Simulation summary

Crystal	Space group	Case	Theory	Remark	Result
NaAuSe2	P21/c	neutral He interstitial, 32-atom cell, from the pure elements	r2SCAN+D3(BJ)	doubtful: it includes the strain energy of another functional's geometry	ΔEf 0.72 eV
Ga2SiTa5	Fmmm, #69	neutral gallium-on-silicon antisite defect (GaSi), 32-atom cell	r2SCAN	-	average displacement of first-nearest-neighbor atoms away from the defect site 0.028 Å; maximum host-atom displacement Δr_max 0.039 Å
Pd2Sn3	P63/mmc, #194	silver-for-palladium substitution (AgPd), 1 in 12	HSE06	-	density of electronic states g(E) within roughly 0.4 eV on either side of the Fermi level 0.297 states/eV per atom
MgPSe3	R-3	-	optB86b-vdW	-	theoretical VBM–CBM gap 2.13 eV